{"compound": "hexagonal Hf₆AlAs₂", "space_group": "P-62m, hexagonal", "method": "DFT-PBEsol", "density of states within about 0.2 eV of the Fermi level [states/eV per atom]": 0.281, "shear modulus (Hill average) [GPa]": 73.33, "Young's modulus (Hill average) [GPa]": 186.8, "elastic constant C11 [GPa]": 240.7, "elastic constant C12 [GPa]": 96.67, "elastic constant C13 [GPa]": 94.79}
{"compound": "tetragonal SrFe₂P₄", "space_group": "I4/mmm, tetragonal", "system": "V(Sr)⁰, 28-atom host supercell, chemical potentials taken from the elemental phases", "method": "DFT (LDA)", "remark": "doubtful: it includes the strain energy of another functional's geometry", "defect formation energy [eV]": 3.79}
{"compound": "tetragonal Pt₅NiGeSi₂", "space_group": "I-4m2, tetragonal", "system": "(1 0 0) surface plane, 3.9 Å thin film", "method": "DFT (r2SCAN)", "surface energy [J/m2]": 1.46}
{"compound": "orthorhombic LaTaN₂O", "space_group": "Pbcm, orthorhombic", "method": "DFT (r2SCAN)", "mean electron mass [m_e]": 0.69}
{"compound": "hexagonal Zr₆ZnSb₂", "space_group": "P-62m, hexagonal", "system": "(10-10) surface plane, 6.6 Å thin film", "method": "DFT-PBEsol", "surface energy [J/m2]": 1.79}
{"compound": "trigonal Pt₅S₃Se₆Te", "space_group": "P3m1, trigonal", "system": "Liᵢ⁰, 45-atom host supercell, chemical potentials taken from the elemental phases", "method": "r2SCAN+D3(BJ)", "defect formation energy [eV]": -1.44}
{"compound": "Cs2SrZn2S4", "space_group": "C2/m", "method": "HISS", "calculated band gap [eV]": 4.04}
{"compound": "L12 VIr₃", "method": "DFT-PBEsol", "density of states within about 0.4 eV of the Fermi level [states/eV per atom]": 0.674}
{"compound": "monoclinic Au₄Cu₃Zn", "space_group": "C2/m, monoclinic", "system": "Pd(Cu) (next to 8 Au and 4 Zn), 1/12 substitution", "method": "DFT-PBEsol", "density of states within about 0.4 eV of the Fermi level [states/eV per atom]": 0.315}
{"compound": "tetragonal SrGaN", "space_group": "P4/nmm, tetragonal", "system": "(1 0 0) surface plane, 7.5 Å thin film", "method": "hybrid DFT (HSE06)", "calculated band gap [eV]": 0.00}
{"compound": "monoclinic Ti₃TeSe₂", "space_group": "C2/m, monoclinic", "method": "r2SCAN+D3(BJ)", "energy of formation [eV/atom]": -1.09}
{"compound": "Rh2NiAl", "space_group": "Fm-3m", "system": "Cu substituting for Ni, 1 in 8", "method": "DFT-PBEsol", "substitution energy [eV]": -0.24}